| Crystal | Symmetry | System | Method | Remark | Result |
|---|---|---|---|---|---|
| ScSe | P63/mmc | (11-20) surface, 3.7 Å film | DFT (PBEsol) | - | surface energy 0.7 J/m2 |
| TlRbS(11-20) surface | P3m1 | 8.6 Å thin film | HSE06 hybrid DFT | - | calculated band gap 2.3 eV |
| CuSc3Mg2 | P4/mmm | lead incorporated on the magnesium sublattice (Pb_Mg), 1 of 8 replaced | MS0 | - | density of states within about 0.4 eV of the Fermi level 0.791 states/eV per atom |
| Zn3CuRh4 | I4/mmm | neutral antisite rhodium on the zinc sublattice (Rh_Zn) (site 2 of 2), 32-atom supercell | r2SCAN meta-GGA | - | density of states within about 0.4 eV of the Fermi level 0.990 states/eV per atom |
| Nb5Ta7 | Cmmm | zirconium incorporated on the niobium sublattice (Zr_Nb) (site 3 of 3), 1 of 10 replaced | r2SCAN+SOC | - | density of states within about 0.4 eV of the Fermi level 1.343 states/eV per atom |
| ZrRuCoGa | F-43m | (110) surface, 10.8 Å film | DFT-LDA | doubtful: it includes the strain energy of another functional's geometry | surface energy 2.3 J/m2 |
| In4Pd5Pt4 | P-1 | gallium incorporated on the indium sublattice (Ga_In), 1 of 8 replaced | r2SCAN meta-GGA | - | substitution energy 0.0 eV |
| Sn3HfSSe7 | P3m1 | neutral selenium vacancy (V_Se) (site 4 of 7), 36-atom supercell | DFT-LDA | - | calculated widest gap near the Fermi level 0.310 eV; calculated gap between filled and empty levels 0.310 eV |
| NiTeS2(11-20) surface | R-3m | 3.4 Å thin film | r2SCAN meta-GGA | - | mean distance to the nearest neighbour 2.272 Å; distance between the film's outermost nuclei 1.821 Å; shortest distance between two atoms 2.144 Å |
| Ti3NbAl2C2 | P3m1 | - | optB88-vdW | - | density of states within about 0.4 eV of the Fermi level 0.403 states/eV per atom |
| GaAlMo4W2 | Pmmm | - | r2SCAN meta-GGA | - | transverse speed of sound in a polycrystal 3.422 km/s; elastic Debye temperature 458.0 K |
| La3PdGa3Ge2 | P-62m | Bi substituting for Ge, 25% Bi | r2SCAN meta-GGA | - | density of states within about 0.4 eV of the Fermi level 0.458 states/eV per atom |